TiGe2O6 [P-31m, trigonal] by hybrid DFT (HSE06) -> calculated min. direct gap 4.17 eV